First-principles data

With rev-vdW-DF2, we obtain for substitutional S at the Ni site 1.6 Å below the Ni/Si-terminated NiSi(010) surface (axes b < a < c) (remark: this method missed its lab check on pure metals; metastable, as the impurity lies over 1 eV lower away from the site) a reaction energy for replacing one Ni with S, consuming H2S(g) and forming H2(g) and ferromagnetic Ni(s) of 2.40 eV and a segregation energy E_seg with respect to the same type of site at a depth of 5.0 Å (negative if this site is favoured) of -0.69 eV.
Calculations on Sc in place of one Ti atom 1.3 Å below the Al-terminated Al3Ti(110) surface with RPBE on rescaled rev-vdW-DF2 geometries (remark: the same calculation in rev-vdW-DF2 missed its lab check on pure metals) yield a substitution energy E_sub (Sc on the Ti site, elemental solid reference states) of 0.20 eV and a segregation energy E_seg with respect to the same type of site at a depth of 4.0 Å (negative if this site is favoured) of -0.01 eV.